With PET-MAD, on a structure that it relaxed and DFT didn't, we obtain for the (103) surface of ErNi2Ge2 (I4/mmm) a carbon adatom adsorption energy E_ad predicted by an ML potential on its own relaxed structure of 2.75 eV, an adsorption energy E_ads of CH3 (structure optimized and energy computed with a machine-learning interatomic potential) of 0.51 eV and a carbon adsorption energy minus CH3 adsorption energy, relaxed and evaluated with a machine-learning interatomic potential of 2.25 eV.